| Crystal | Space group | System | Functional | Remark | Result |
|---|---|---|---|---|---|
| isolated slab with 6 metal-atom layers built from bulk ferroelectric Pca21 ZrO<sub>2</sub> in the (010) orientation | - | c-polar, clean 2×1 slab cell, 1 Ge substituting Zr per 54 Å² cell, dopants in the top cation layer | r²SCAN+rVV10 | not checked against measurements; the k-mesh can miss a band edge | ionization energy of the surface near the dopants 7.81 eV; ionization potential on the side away from the dopants 8.00 eV; electron affinity χ on the dopant side 3.75 eV; electron affinity of the far surface 3.94 eV; calculated band gap (counting any surface states) 4.06 eV |
| Cl/NH-terminated β-Si<sub>3</sub>N<sub>4</sub>(0001) (6.0 Cl/nm², 6.0 NH/nm²) | - | etch step (*N)2(*NH)SiCl + H2O(g) → (*N)(*NH)SiCl(OH) + *NH (H2O breaking the Si-N back bond (to *N)), 1.50 nm² slab model | HSE06-D3(BJ)//r²SCAN+rVV10 | not checked against measurements | pre-reaction adsorption energy (negative = favorable) -0.16 eV; E(product) − E(separated reactants) 0.61 eV; reaction energy from separated reactants to product at the most favorable site found 0.50 eV |
| HfZrO4 | Pc | Mg on Hf's site next to Si on Hf's site, an ordered alloy, in its lowest form at each charge | DFT-HSE06 | not checked against measurements | relaxation volume in charge state -2 with the Fermi level at the valence band maximum 7.3 Å^3; defect relaxation volume in charge state -2 at E<sub>F</sub> = E<sub>CBM</sub> 3.8 Å^3; strain derivative of the defect formation energy, dE_f/dε, for biaxial tension in the (001) plane, q = -2, E<sub>F</sub> at the VBM -151 meV/%; strain coefficient of the formation energy for uniaxial stress along [100], tension positive, charge state q = -2, E<sub>F</sub> = VBM -32 meV/% |
| clean GaP(110) | - | reaction Bi(CH3)3(g) → Bi(CH3)2* + CH3* (dissociative adsorption; Bi(CH3)2 goes to the P atom and CH3 to the Ga atom) at two bonded surface atoms (bare Ga and bare P), 1.25 nm² cell | r²SCAN+rVV10 | this method missed its lab check on barriers | intrinsic activation energy (adsorbed state to transition state) 1.11 eV; barrier height measured from the separated reactants 0.14 eV; activation barrier for the reverse reaction 1.78 eV |
| α-In<sub>2</sub>Se<sub>3</sub>-type monolayer of Al<sub>2</sub>S<sub>2</sub>Se (S-Al-S-Al-Se from the bottom) | - | polar initial geometry, 4-coordinated metal lower and 6-coordinated metal upper, then relaxed | HSE06 on r²SCAN+rVV10 geometries | not checked against measurements | calculated band gap 1.91 eV |
| polar orthorhombic (Pca21) Hf<sub>0.5</sub>Zr<sub>0.5</sub>O<sub>2</sub> with Al on 12.5% of the cation sites and Mo on 6.25% of the cation sites | - | zero external stress, random alloy modelled by one Hf<sub>13</sub>Zr<sub>13</sub>Al<sub>4</sub>Mo<sub>2</sub>O<sub>64</sub> SQS | r²SCAN+rVV10 | - | mass density ρ 7.573 g/cm3; effective polar phonon wavenumber 286 1/cm |
| Mg/Hf co-doped zinc-blende Al<sub>0.67</sub>Sc<sub>0.33</sub>N (4.17% Mg and 4.17% Hf, as fractions of cation sites) | - | zero external stress, random alloy modelled by one Al<sub>28</sub>Sc<sub>16</sub>Hf<sub>2</sub>Mg<sub>2</sub>N<sub>48</sub> SQS | r²SCAN+rVV10 | - | effective number of nearest neighbors of Al 4.0; mean bond length around Al 1.915 Å; effective number of nearest neighbors of Sc 4.0; mean bond length around Sc 2.075 Å; effective number of nearest neighbors of Mg 4.0; mean bond length around Mg 2.072 Å |
| polar orthorhombic HfO<sub>2</sub> (space group 29) with cation-site Y at 12.5% and compensating O vacancies on 3.12% of the O sublattice | - | Hf<sub>28</sub>Y<sub>4</sub>O<sub>62</sub> SQS (one configuration), (001) film, in-plane strain -2% biaxial, single domain, long axis labelled 1, polarization axis labelled 3 with its sense taken from the fluorite parent | DFT (LDA) | not checked against measurements | C11 414 GPa; C22 410 GPa; C33 437 GPa; C23 163 GPa; C13 155 GPa; C12 207 GPa |